Calculated properties

Task: estimate the r2SCAN result for a P_S center (next to 2 In and 1 Sn) in In4SnS8 (stannum indium sulfide) (space group No. 160) (1-in-16 replacement) (remark: doubtful: it includes the strain energy of another functional's geometry).
Answer: ΔE_sub 2.43 eV